{"compound": "In2Al2PAs3", "space_group": "Cm", "system": "(010) surface, 10.2 Å film", "method": "HSE06@PBE", "electron affinity χ [eV]": 4.05}
{"compound": "HfGe₂", "system": "(001) film, ~9 Å thick", "method": "PBE", "E_vac − E_F [eV]": 4.09}
{"compound": "Na4SSe", "space_group": "P4/mmm", "system": "(101) surface, 11.5 Å film", "method": "HSE06@PBE", "computed VBM–CBM gap [eV]": 3.11}
{"compound": "Mg₂SnZn₃S₃Se₃(101̄0) surface", "space_group": "P31m", "system": "t_film = 18.1 Å", "method": "HSE06@PBE", "valence band maximum below the vacuum level [eV]": 5.20}
{"compound": "WMo₃N₂", "space_group": "Imm2", "method": "PBE", "ΔE_f [eV/atom]": -0.25}
{"compound": "WMoSe₄", "system": "sheet", "method": "PBEsol", "valence band maximum below the vacuum level [eV]": 5.05}
{"compound": "BaBe3O4", "space_group": "P-62c", "system": "neutral Be vacancy (4-fold site), 64-atom cell", "method": "r2SCAN", "total spin magnetic moment of the cell [Bohr magnetons]": 2, "largest local magnetic moment (spin contribution) [Bohr magnetons]": 0.260}
{"compound": "Ge₂N₂O(010) surface", "space_group": "Cmc2₁", "system": "t_film = 8.8 Å", "method": "PBE", "valence band maximum below the vacuum level [eV]": 6.58}
{"compound": "Ge₃Si", "space_group": "R3m", "method": "HSE06@PBE", "computed minimum direct band gap [eV]": 0.982}
{"compound": "SnPtS₃Se", "space_group": "Pm", "system": "sheet, 2 ML", "method": "PBE+D3(BJ)", "remark": "doubtful", "electron affinity χ [eV]": 5.14}
{"compound": "2H-ZnS(101̄0) surface", "system": "t_film = 6.6 Å", "method": "PBE0@PBE", "electron affinity χ [eV]": 2.84, "expt.": "ZnS (cubic, F-43m): electron affinity = 3.9 eV (298 K)"}
{"compound": "PbCdSSe", "space_group": "R3m", "method": "PBE", "electron band mass [m0]": 0.22}
{"compound": "SnGeSeTe", "space_group": "Pmc21", "system": "sheet, 1 layer", "method": "PBE0@PBE", "computed minimum direct band gap [eV]": 1.931}
{"compound": "Mg₃ZnIn₂", "space_group": "P6̄2m", "system": "neutral boron in an interstitial position (Bᵢ), 36 atoms per supercell", "method": "RPBE", "electronic density of states near the Fermi level (within about 0.4 eV) [states/eV per atom]": 0.393}
{"compound": "GaSb", "method": "PET-MAD-S 1.6 (machine-learned potential)", "max. Γ phonon freq. (computed cell) [1/cm]": 221.4}
{"compound": "CuPt-ordered InGaSb₂(112̄0) surface", "system": "t_film = 4.5 Å", "method": "LDA", "valence band maximum below the vacuum level [eV]": 4.98}